RPA@r²SCAN gives Sb$_2$TeSeBr$_2$ [Pm, No. 6] a ΔH$_{mix}$ relative to SbTeBr (P3m1) and SbSeBr (P3m1) of -1.043 meV atom⁻¹.